Compound; Space group; Method; Remark; Heat of formation [eV/atom]
W₂Mo₂Se₇S; P1, #1; DFT-LDA; doubtful: it includes the strain energy of another functional's geometry; -0.71
Tl₄As₃Bi; P4̄3m, #215; MACE-MPA-0 (machine-learned potential); -; 0.17
Sc₃CoAl₃Si₂; P6̄2m, #189; optB88-vdW; -; -0.75
CoCu₈; I4/mmm, #139; r2SCAN+rVV10; -; 0.06
LaAlSb₂S₆; R3m, #160; PET-OMAD-S+D3(BJ) (machine-learned potential); -; -0.90
Pb₄SnSe₂Te₃; R3m, #160; PET-OMAD-S (machine-learned potential); -; -0.41
Ag4SiGeSe6; Cm; DFT (PBEsol); -; -0.17
RbPt2Se3; R-3m; DFT-LDA; -; -0.63
SrCuGe; P6₃/mmc, #194; PET-MAD-S 1.6 (machine-learned potential); -; -0.49
Mg₂PtSn; P6₃/mmc, #194; r2SCAN-L; -; -0.52
Ag₂HgSiSe₄; Pmn2₁, #31; DFT-LDA; doubtful: it includes the strain energy of another functional's geometry; -0.20
MgCdGe₂P₃As; P1, #1; vdW-DF3-opt1; doubtful: it includes the strain energy of another functional's geometry; -0.20
TiNbAl; P6₃/mmc, #194; r2SCAN meta-GGA; -; -0.38
ScYN₂; Pmm2, #25; r2SCAN meta-GGA; -; -2.02
Mn₂CSb; P6₃/mmc, #194; LAK; doubtful: it includes the strain energy of another functional's geometry; 0.28
Cu₂As; P4/nmm, #129; r2SCAN meta-GGA; -; 0.01
lithium niobate-type zinc metagermanate; -; HSE06 hybrid DFT; doubtful: it includes the strain energy of another functional's geometry; -1.61
Sc₃In₂YN₆; Amm2, #38; DFT (PBEsol); -; -1.22
Cu2ZnAsS4; I-42m; SG4; -; -0.24
Ba₂Sr₂AsSbBr₂; P2/m, #10; vdW-DF3-opt1; -; -1.68
InAlPSb; R3m; r2SCAN meta-GGA; -; -0.31
Be₂Pb₂BiSb₃; C2, #5; SCAN; doubtful: it includes the strain energy of another functional's geometry; 0.11
As₄Se₄I₃Br; Cm, #8; DFT-LDA; doubtful: it includes the strain energy of another functional's geometry; -0.37
La₃Y₃Zn₃Mg₂Al; Imm2, #44; DFT (PBEsol); -; -0.22
Ta₄CN; I4̄m2, #119; SevenNet-l3i5 (machine-learned potential); -; -0.62
TiPdNiSi; F4̄3m, #216; r2SCAN meta-GGA; -; -0.56
MoPt; P4/mmm; r2SCAN meta-GGA; -; -0.28
Sc₂PdCu₂; I4/mmm, #139; SevenNet-l3i5 (machine-learned potential); -; -0.55
SrPbCdO₂Br₂; Cm, #8; DFT (PBEsol); -; -1.66
Al₂InGaPSb₃; Amm2, #38; r2SCAN meta-GGA; -; -0.23
ScGa₂AlN₄; P3m1, #156; PET-OMat-S (machine-learned potential); -; -1.00
MgHgZn2Te4; I-42m; PET-OMat-S+D3(BJ) (machine-learned potential); -; -0.40